First-principles data

Compound, Space group, System, Theory, Result
TaPd8Au2, #12, -, r2SCAN meta-GGA, quadrupole asymmetry parameter for tantalum 0.07; Au-site Vzz 1.70 ×10²¹ V/m²; quadrupole asymmetry parameter for gold 0.98
Mg3GeI8, #166, -, r2SCAN+rVV10, quadrupole asymmetry parameter for magnesium 0.54; quadrupole asymmetry parameter for germanium 0.00
Li2PbHgF8, #12, -, r2SCAN meta-GGA, quadrupole asymmetry parameter for lithium 0.36
Ni3Pd3Pt, #148, -, r2SCAN meta-GGA, quadrupole asymmetry parameter for nickel 0.58; quadrupole asymmetry parameter for palladium 0.42
Fe2NiPt3, #65, -, r2SCAN meta-GGA, quadrupole asymmetry parameter for iron 0.54
LiTlHgTe2, #12, -, r2SCAN+rVV10, quadrupole asymmetry parameter for thallium 0.03
Ba4SrZn, #123, -, r2SCAN meta-GGA, quadrupole asymmetry parameter for strontium 0.00; quadrupole asymmetry parameter for zinc 0.00
TaPd3Au4, #12, -, r2SCAN meta-GGA, quadrupole asymmetry parameter for tantalum 0.05
BaSr3Au4, #229, -, r2SCAN meta-GGA, quadrupole asymmetry parameter for gold 0.00; Au quadrupolar coupling magnitude 120 MHz; Au NQR frequency ν_NQR (highest line) 59.9 MHz
Ta2Co2Au, #127, -, r2SCAN meta-GGA, quadrupole asymmetry parameter for tantalum 0.38
Sb2Te3, #43, Mössbauer signal from 121Sb nuclei, r2SCAN+rVV10, quadrupole asymmetry parameter for antimony 0.12
MnAu4Zn7, #2, -, r2SCAN meta-GGA, quadrupole asymmetry parameter for manganese 0.28
Nb2NiIr, #123, -, r2SCAN meta-GGA, quadrupole asymmetry parameter for niobium 0.18
Pd2Pt3B2, #12, -, r2SCAN meta-GGA, quadrupole asymmetry parameter for boron 0.25
LaAu9Zn3, #12, -, r2SCAN meta-GGA, quadrupole asymmetry parameter for lanthanum 0.54
YZr3, #187, -, r2SCAN meta-GGA, quadrupole asymmetry parameter for yttrium 0.04